gaseous WF(OH)⁺, quartet, cation of: fluoro(hydroxo)tungsten by ωB97X-D3(BJ) -> harmonic frequency 1 of 6 (lowest to highest) 68 cm-1, harmonic frequency 2 of 6 (lowest to highest) 624 cm-1, harmonic frequency 3 of 6 (lowest to highest) 627 cm-1, harmonic frequency 4 of 6 (lowest to highest) 772 cm-1, harmonic frequency 5 of 6 (lowest to highest) 888 cm-1, harmonic frequency 6 of 6 (lowest to highest) 3817 cm-1
pristine TiN (100) facet, surface Ti atom (bonded to 5 N, and to N of the adsorbate; 0.1 Å below the adsorbate-free surface's top heavy atom; one of 2 alike) beside the adsorbed product of the step Hf(NEtMe)4 → Hf(NEtMe)3* + NEtMe*, adsorbate coverage of 0.86 per nm² by r2SCAN ΔSCF on r2SCAN+rVV10 geometries (remark: its lab check passed, but had no case like this; its calibration, in a metal, may not carry over; the product may have lower forms) -> Ti 2p3/2 core-level binding energy (CLBE, Fermi-level reference, aligned to one measured peak) 454.63 eV
a-ZrO2/a-SiO2 interface with a nearby oxygen vacancy, 5.6 Å into the amorphous ZrO2 from interface 1, total charge +1, reaction: H in the O vacancy → the vacancy + H on a nearby anion by HISS + transition-state theory with a kT/h prefactor (remark: one path at one site in one model; not checked against measurements) -> log10 of the forward rate constant (s⁻¹) from the ZPE-corrected barrier at 125 °C -23.0, log10 of the forward rate constant (s⁻¹) from the ZPE-corrected barrier at 400 °C -8.1
Zr5Sn3 (space group #193), r2SCAN-relaxed structure by LAK -> ρ₀λ product along a (constant mean free path approximation) 37.9 ×10⁻¹⁶ Ω m², ρ₀λ product along c (constant mean free path approximation) 21.1 ×10⁻¹⁶ Ω m², ρ0λ from the directionally averaged conductivity in the constant-mean-free-path approximation 29.9 ×10⁻¹⁶ Ω m²
Ga2O3 in the amorphous phase, Ga atom (bonded to 5 O at 1.88 to 2.01 Å) (the 3rd highest in coupling of 3 such), undefected host, quenched structure no. 3 by r²SCAN (remark: such values missed their lab check; a learned potential made the glass) -> C_Q(⁷¹Ga) -12.5 MHz, EFG tensor asymmetry 0.19
a 6-atom W cluster on θ-TaN(0001), with a full layer of NH in the places of the next N by PBEsol (remark: an idealized termination; the same calculation in r2SCAN+rVV10 missed its lab check; reactions weren't searched for, so a lower one may exist) -> energy of the surface-bond-breaking configuration relative to the lowest-energy intact configuration -3.11 eV
cubic Y2O3, diffusion of interstitial boron, path: the lowest for long-range travel, charge +3 by HSE06 (remark: a rival form or path lies close; not checked against measurements) -> migration volume (positive if pressure raises the barrier) -2.4 Å3, dE_m/dε for in-plane biaxial strain, (001) plane (ε > 0 in tension, min. over orientations) -76 meV/%, maximum ∂Em/∂ε_biax over orientations, (001) plane, tensile strain positive 85 meV/%, lowest (signed) strain coefficient of the migration energy among orientations, under uniaxial tension along [110] -43 meV/%, largest (most positive) strain coefficient of the migration energy among orientations, under uniaxial tension along [110] 94 meV/%
hydroxylated wurtzite ZnO(10-10), with 3.0 terminal OH, 3.0 bridging OH and 3.0 H2O per nm², reaction O-H* + TiCl4 → O-TiCl3* + HCl (first ligand exchange), 1.34 nm² slab cell by transition-state theory on r2SCAN+rVV10 (remark: this method missed its lab check on barriers; a lower path may exist; other bonds change too) -> log10(k/s⁻¹) from the adsorbed state at 100 °C 2.4, log10(k/s⁻¹) from the adsorbed state at 200 °C 4.6, log10(k/s⁻¹) from the adsorbed state at 300 °C 6.1, log10(k/s⁻¹) from the adsorbed state at 400 °C 7.2
adsorbate-free CoSi2(111) cut to expose an intact Si-Co-Si sandwich layer, surface Co atom (bonded to H and 7 Si, and to B of the adsorbate; 0.4 Å below the adsorbate-free surface's top heavy atom) beside reacted B2H6 (split into B2H5 (on Co and Si) and H (on Co)), adsorbate coverage of 0.91 per nm² by r2SCAN+rVV10 (remark: other products may be lower) -> d_Co-H 1.60 angstrom, length of the shortest cobalt–silicon bond 2.30 angstrom, largest bonded Co–Si distance 2.50 angstrom, Co(surface)-B(adsorbate) bond distance 2.08 angstrom
MoCl5* → MoCl4* + Cl* on Mo(110) precovered with 5.3 Cl/nm², simulation cell of 1.12 nm² in the surface plane by RPBE//rev-vdW-DF2 (remark: the layer rearranges into a higher form than its reference, and a lower one may exist; the barrier may be too low, as DFT didn't follow the whole path; the clean surface's value is doubtful) -> ETS(covered) − ETS(clean), both relative to the gas phase 2.65 eV
a layer of atomic F on the W(110) surface, 5.3 F atoms/nm² by r2SCAN+rVV10 on rescaled rev-vdW-DF2 geometries (remark: the same calculation in rev-vdW-DF2 missed its lab check on pure metals) -> mean adsorption energy per F atom (F taken from gaseous HF minus ½ H2, negative if exothermic) -1.39 eV
Nb2O5 glass, one H2 molecule, at one cell's limiting aperture, a ring window of 6 Nb and 6 O atoms, centered 2.01 Å from the closest atom of the undeformed glass, nearest contact H–O 2.27 Å by r2SCAN+rVV10 (remark: a learned potential made the glass; bonds of the glass change) -> length of the activated jump 3.7 angstrom, max. net displacement of a matrix atom in the diffusion jump 0.6 angstrom, hopping barrier for that one jump from its shallower minimum, using coarser settings 0.12 eV, diffusion barrier of that individual hop from its more stable site, with coarser settings 0.28 eV
hexagonal GaN, germanium replacing nitrogen, spin magnetic moments of 1 and 2 μB in charge states +4 and +3, respectively, metastable in charge state +4 by DD-r2SCAN (remark: it has rearranged away from the named sites; one charge is never the lowest (negative U); the same atoms are lower as another defect; the spin is unsure; one vibration describes it poorly; from an extrapolated curve; such barriers missed their lab check, and real ones can be far lower) -> classical electron capture barrier at charge +4 from the configuration coordinate diagram 0.75 eV
the reaction Al(CH3)3F* + IrF5* → Al(CH3)2F* + Ir(CH3)F5* on Al/Ir-terminated IrAl(110) by harmonic transition-state theory on RPBE//rev-vdW-DF2 (remark: probably too high; only an estimate, as no saddle converged) -> log10 of the forward rate coefficient in s⁻¹ per surface site at 200 °C, for unit coverages of the reactants -6.6, log10 of the forward rate coefficient in s⁻¹ per surface site at 300 °C, for unit coverages of the reactants -2.9, log10 of the forward rate coefficient in s⁻¹ per surface site at 400 °C, for unit coverages of the reactants -0.4, base-10 logarithm of the per-site reverse rate constant in s⁻¹ at 300 °C and unit coverages -2.9
SiF3CH3 adsorbed on Ni/Si-terminated NiSi(111) by r2SCAN+rVV10//rev-vdW-DF2 (remark: the same calculation in rev-vdW-DF2 missed its lab check) -> ΔE_ads (negative for stable adsorption) -0.35 eV, E_f (vs. CH4(g), SiH4(g), HF(g), H2(g)) -4.47 eV
surface reaction Ir(CH2CHCH2)3(ads) + H(ads) → Ir(CH2CHCH2)2(ads) + CH3CHCH2(ads) on Ir(111) by harmonic transition-state theory on rev-vdW-DF2 (remark: this method missed its lab check on barriers; only an estimate, as no saddle converged) -> log10 of the forward rate coefficient in s⁻¹ per surface site at 200 °C, for unit coverages of the reactants 4.8, log10 of the forward rate coefficient in s⁻¹ per surface site at 300 °C, for unit coverages of the reactants 6.3, log10 of the forward rate coefficient in s⁻¹ per surface site at 400 °C, for unit coverages of the reactants 7.3, base-10 logarithm of the per-site reverse rate constant in s⁻¹ at 300 °C and unit coverages -16.8